{"formula": "TaHfS2Se2", "sg": "Cm", "case": "2D form, 2 layers", "xc": "rev-vdW-DF2", "computed band gap [eV]": 0.00}
{"formula": "RhPdAs", "sg": "P-62m", "xc": "GGA-PBEsol", "elastic constant C33 [GPa]": 235.6, "elastic constant C44 [GPa]": 87.20, "Poisson's ratio (Hill average)": 0.365, "longitudinal speed of sound in a polycrystal [km/s]": 5.135, "transverse speed of sound in a polycrystal [km/s]": 2.364, "elastic Debye temperature [K]": 324.9}